Crystal  Symmetry  System  Theory  Remark  Result
NiSi  Pnma, No. 62  substrate-free layer, 2.34 nm thick, parallel to the (010) plane, 14 ML thick  PBEsol on rescaled r2SCAN geometries  not checked against measurements  formation energy per atom relative to the parent bulk crystal at 0 K 0.135 eV per atom; (E − E_bulk)/A at 0 K (A the nominal surface area) 2.14 J/m²
a-InGaZnO₄ model prepared by cooling at 270 K/ps  -  O atom (bonded to 1 In, 1 Ga and 1 Zn at 1.83 to 2.04 Å), non-defective cell, melt-quench realization 3  DFT (r2SCAN)  such values missed their lab check; a learned potential made the glass  NQCC C_Q for ¹⁷O 6.01 MHz; EFG tensor asymmetry 0.36
thermal ABC-type ALD of NiSi₂ (A = NiCl₂, B = SiCl₄, C = H₂) on Si-terminated NiSi₂(111)  -  doses: 10 Pa for 2 s then 100 Pa for 10 s then 100 Pa for 10 s, with 5 s purges  a mean-field microkinetic model on rev-vdW-DF2 (worse than guessing on published processes)  this model missed its lab check; growth from the precursor alone may be false; some by-products' volatility is assumed; saturation is unsure, as dense layers rebuild the surface; by-products leave only because the model's crowding weakens their binding; unlimited, CVD-like growth from an endless supply of gas, off the film's composition  net per-cycle Ni growth at 400 °C 16 atoms/nm²; net per-cycle Si growth at 400 °C 0.0078 atoms/nm²
the gas-phase dissociative electron attachment e⁻ + Si(NEt2) → Si⁻ + NEt2  -  -  CCSD(T)//ωB97X-D3(BJ)  not checked against measurements  thermochemical onset at 0 K 2.50 eV
wurtzite ZnO:In with 12.5% cation-site substitution and 6.25% of cation sites vacant for charge compensation  -  cell and ions relaxed to zero stress, one Zn₃₉In₆O₄₈ SQS cell, single ferroelectric domain  r2SCAN+rVV10  not checked against measurements  e33 1.50 C m⁻²; e31 -0.46 C m⁻²; e15 -0.40 C m⁻²; piezoelectric modulus e31,f of a laterally clamped film -1.35 C m⁻²
CO on O-precovered Ir(211) (3.7 O/nm²)  -  A = 1.09 nm²  optB88-vdW//rev-vdW-DF2  the same calculation in rev-vdW-DF2 missed its lab check on clean surfaces  binding energy to the surface (negative if bound) -2.02 eV; weakening of adsorption relative to the clean surface (positive if weaker) 0.37 eV
bare Mo(110) slab  -  surface Mo atom (bonded to H and 10 Mo; level with the adsorbate-free surface's top heavy atom; one of 4 alike) beside reacted H2Se (split into Se (on Mo) and 2 × H (on Mo)), adsorption density 0.89 nm⁻²  RPBE ΔSCF on r2SCAN+rVV10 geometries  its lab check passed, but had no case like this; other products may be lower  Mo 3d5/2 XPS peak position on a Fermi-referenced binding-energy scale calibrated with one measured line 227.73 eV; binding energy offset of the molybdenum 3d5/2 photoemission peak from the substrate's own peak -0.17 eV
scission of CH₃CH(CH₃)O* into CH₃CHCH₃* and O* on γ-TiAl(110) terminated by Al  -  -  rev-vdW-DF2  not checked against measurements  reaction energy at infinite separation of the adsorbed species -0.85 eV
anatase-type TiO₂ with Ti-site co-doping by 2 Sc and 1 W per 16 formula units  -  lowest in energy of the arrangements tried, cell shape and volume relaxed, space group C2, parent anatase cell axes with a ≤ b  DFT-PBEsol  the same calculation in PBEsol on the r2SCAN+rVV10 structure missed its lab check; functionals give different space groups  ion-clamped dielectric constant in the a direction 6.42; high-frequency dielectric constant along b 6.42; clamped-ion dielectric constant in the c direction 5.85
H-adsorbed Ni(111) (θ = 14.4 H/nm², initially adsorbate-free surface)  -  cell area 0.62 nm²  r2SCAN+rVV10  from a provisional projection  ⟨ICOHP⟩ of the H–Ni bonds of an fcc-site H adatom bonded to 3 Ni -1.52 eV; bond order (ICOBI) averaged over the bonds from added H in a face-centred cubic (fcc) hollow to its 3 Ni neighbours 0.21
alpha-quartz SiO₂  P3₂21, No. 154  scandium atom occupying a silicon lattice site (Sc_{Si}), charge 0, spin 1/2, about C1 symmetry, nucleus: Si with 4 O at 1.60 to 1.63 Å, 4.17 Å from the atom with the most spin  hybrid DFT (HSE06)  HSE06, which gave the structure, may spread the hole too far; the isotropic part lacks core polarization  ²⁹Si A-tensor principal component of least magnitude 0.54 MHz; intermediate-magnitude principal value of the ²⁹Si hyperfine tensor 1.03 MHz; ²⁹Si HF tensor principal value Aii (largest in magnitude) 1.07 MHz
Si2N2O  Cmc21  Fe on Si's site, charge 0, spin 2, about C1 symmetry, nucleus: Fe with 1 O at 1.77 Å and 3 N at 1.81 to 1.88 Å, part of the defect and with the most spin  r2SCAN on HSE06 geometries  -  Voronoi atomic spin population ρ 3.333 electrons
F-covered monoclinic HfO₂(1̄11), 18.3 F atoms/nm²  -  etch step *HfF5 + *O + HF(g) + HF(g) → *HfF5-F + *O-H + HF(g) (HF splitting its H-F bond over HfF5 and O, with a second HF as the proton's relay), cell area 1.31 nm²  ωB97M-V//r2SCAN+rVV10  not checked against measurements; the surface is metastable, as it has a lower form  pre-reaction coadsorption energy of both molecules, negative when bound -1.48 eV
vapor-phase SiH₂ insertion into a bond of SiCl₄ producing SiH₂ClSiCl₃  -  -  transition-state theory with Eckart tunneling on ωB97M-V//ωB97X-D3(BJ)  this method missed its lab check on rates; overstated, as the saddle lies below the reactants; may be far slower at low pressure  log10 of the high-pressure-limit rate constant (cm³ molecule⁻¹ s⁻¹) at 100 °C -13.2; log10 of the high-pressure-limit rate constant (cm³ molecule⁻¹ s⁻¹) at 200 °C -13.2; log10 of the high-pressure-limit rate constant (cm³ molecule⁻¹ s⁻¹) at 300 °C -13.2; log10 of the high-pressure-limit rate constant (cm³ molecule⁻¹ s⁻¹) at 400 °C -13.2
dissociation of adsorbed CH₃N into adsorbed CH₂N and H on Co(0001)  -  -  optB88-vdW//rev-vdW-DF2  not checked against measurements  reaction energy at infinite separation of the adsorbed species 0.14 eV
gaseous AuMe(PF3)  -  name: methyl(trifluorophosphine)gold  r2SCAN-D4//ωB97X-D3(BJ)  not checked against measurements  vertical ionization energy 9.45 eV; adiabatic ionization potential 9.01 eV; AEA 0.62 eV; negative-ion vertical detachment energy 2.99 eV